HSE06 run on ZB GaAs, nearest-neighbor Zn_Ga–As_Ga pair, in its lowest form at each charge finished: lowest principal value of the defect elastic dipole, q = -1, Fermi energy at the valence-band maximum (expansion positive) = 1.8 eV, P2 (principal elastic dipole components ordered P1 ≤ P2 ≤ P3, positive = expansive), q = -1, EF = E_VBM = 5.7 eV, P1 in the -1 charge state for EF = Ev (elastic dipole principal values ordered P1 ≥ P2 ≥ P3, positive for dilatation of the crystal) = 6.2 eV